DFT results

Task: estimate the RPBE result for C in the core of a Σ7 (0001) twist GB in hexagonal close-packed Ru (0.75 solute atoms per nm²) (remark: the same calculation in r2SCAN missed its lab check).
Answer: lowest segregation energy E_seg,min with respect to the most stable solute site in bulk Ru (negative if bound) -1.21 eV